Computed values

- zinc oxide, substitutional N impurity at the O site (NO), charge +2, spin 1/2, about Cs symmetry, nucleus: Zn with 2 O at 1.91 Å, 1 N at 1.93 Å and 2 Zn at 2.75 Å, 1.93 Å from the atom with the most spin: PBEsol on HSE06 geometries (remark: this charge is never the stable one; the isotropic part lacks core polarization) isotropic part of the zinc-67 hyperfine coupling -18.4 MHz, ⁶⁷Zn anisotropic hyperfine constant b (A∥ = a + 2b) -1.39 MHz
- IGZO [P2/m], substitutional Re impurity at the Ga site (ReGa), Ga and Zn ordered in rows, charge +3, spin 1/2, about Cs symmetry, nucleus: Zn with 4 O at 1.91 to 2.10 Å, 3.34 Å from the atom with the most spin, mean of 2 alike: r2SCAN on HSE06 geometries (remark: the isotropic part lacks core polarization) isotropic part of the zinc-67 hyperfine coupling 2.40 MHz, ⁶⁷Zn anisotropic hyperfine constant b (A∥ = a + 2b) 0.13 MHz
- diamond cubic Si [Fd-3m], Zn on Si's site next to a vacancy of Si, charge -2, spin 1, about C3v symmetry, nucleus: Zn with 3 Si at 2.38 Å, part of the defect, 3.58 Å from the atom with the most spin: PBEsol on HSE06 geometries (remark: the isotropic part lacks core polarization) isotropic part of the zinc-67 hyperfine coupling -3.52 MHz, ⁶⁷Zn anisotropic hyperfine constant b (A∥ = a + 2b) -0.85 MHz